When monoclinic La₃FeRu₂Co₆ (C2/m) is calculated with r²SCAN, the mean interatomic distance between ruthenium and its 6 nearest neighbouring atoms is 2.424 Å and the mean interatomic distance between iron and its 6 nearest neighbouring atoms is 2.415 Å.